Computed values

We ran a learned potential, on a structure that the potential relaxed and DFT didn't on TaNbAsP [Pmn2<sub>1</sub>, #31] and found that its MLIP-relaxed volume (no DFT relaxation) is 16.78 A^3/atom, its formation energy from a machine-learning potential on its own relaxed structure without DFT relaxation is -0.801 eV atom⁻¹ and its ΔE<sub>MLIP</sub> vs. competing phases (MLIP-relaxed, not DFT-relaxed) is 122 meV per atom.
We ran DFT (r2SCAN) on Al<sub>4</sub>Ge<sub>3</sub> [P2/m, #10] and found that its density is 4.01 g/cc, its formation energy with respect to competing phases is 35 meV per atom, its cohesive energy per atom is 3.68 eV atom⁻¹ and its DOS at E<sub>F</sub> is 0.23 per eV per atom.
We ran DFT (r2SCAN) on CaB<sub>2</sub>H<sub>8</sub> [Ccce, #68] and found that its density is 1.29 g/cc, its formation energy with respect to competing phases is 289 meV per atom and its cohesive energy per atom is 3.12 eV atom⁻¹. Measurements on CaB2H8 (phase not stated) find a density of 1.069 g/cm³.
When the (0001) surface of Fe3In2GaO9 [P63/mcm] is calculated with r2SCAN+U (remark: may be polar), the surface energy per unit area is 1.42 J/m2.
We ran r2SCAN+U on NbGaCoO₆ [P312] and found that its density is 5.93 g/cc and its formation energy with respect to competing phases is 120 meV per atom.
We ran hybrid DFT (HSE06) on MgSi(BO<sub>3</sub>)<sub>2</sub> [R-3, #148] and found that its theoretical band gap E<sub>g</sub> is 7.80 eV.
When ZrFeAl<sub>4</sub> [P4/mmm, #123] is calculated with DFT (r2SCAN), the cell volume per atom is 15.7 A^3/atom.
When PtSeO3 [P21/m] is calculated with r2SCAN+rVV10, the cell volume per atom is 14.6 A^3/atom.
We ran hybrid DFT (HSE06) on Ge<sub>2</sub>TcO<sub>6</sub> [P-31m, #162] and found that its theoretical min. direct gap is 2.77 eV.
When TaGa<sub>2</sub>Ge<sub>2</sub> [C2, #5] is calculated with DFT (r2SCAN), the cell volume per atom is 16.8 A^3/atom.
We ran DFT (r2SCAN) on FeZnGaGe [P21/c] and found that its cell volume per atom is 15.5 A^3/atom.
We ran hybrid DFT (HSE06) on Ca2Mg3CdNiS7 [R3m] and found that its theoretical band gap E<sub>g</sub> is 2.56 eV.